MACE-MPA-0 (machine-learned potential) run on w-BN, N-site O, substituted fraction x = 1/18 finished: ΔE_sub = -0.56 eV
PET-OMat-S+D3(BJ) (machine-learned potential) run on SbSBr (space group Pnma), neutral S-on-Br antisite, 24-atom cell, from the pure elements finished: defect formation energy = 1.54 eV
RPBE run on TaNbC2 (space group P3m1), neutral Ta vacancy, 36-atom cell, from the pure elements (remark: doubtful: it includes the strain energy of another functional's geometry) finished: defect formation energy = 3.75 eV
LDA run on Ga₅AlAs₂Sb₄ (space group C222) finished: V/N = 25.9 Å³ per atom
GGA-PBE run on Zr2Ti2NbN5 (space group Immm), (010) surface, 4.4 Å film finished: theoretical energy band gap = 0.00 eV
EAM (force field) run on Al₂CuAg (space group P4mm), (110) surface plane, 9.9 Å thin film finished: surface energy per unit area = 1.13 J m-2
GGA-PBEsol run on Al₄ScYN₆ (space group Cm), neutral interstitial Li atom, periodic cell with 36 atoms finished: maximum atomic displacement in the host lattice = 0.188 Å
GGA-PBEsol run on SnSi7 (space group P3m1), P substituting for Si (site 1 of 7), 1 in 28 finished: ΔE_sub = 0.13 eV
GGA-PBE run on MgSiP₂ (space group Pna2₁), (010) surface plane, 12.1 Å thin film finished: mean NN distance = 2.300 Å, separation of the film's two opposite outermost atomic planes = 10.92 Å, closest atom–atom distance = 2.130 Å
PBE+D3 run on B₄N₃P (space group R-3m) finished: m_e* = 0.69 m₀
GGA-PBEsol run on Al₂GaInSe₂S₄ (space group Pm) finished: mean nearest-neighbour (NN) distance of selenium for a coordination number of 2 = 2.369 Å, mean nearest-neighbour (NN) distance of sulfur for a coordination number of 2 = 2.353 Å
GGA-PBEsol run on HgCd₃Te₃S (space group Cm) finished: ΔH_mix relative to Cd₃HgTe₄ (Cm) and Cd₃HgS₄ (Cm) = 28.98 meV/atom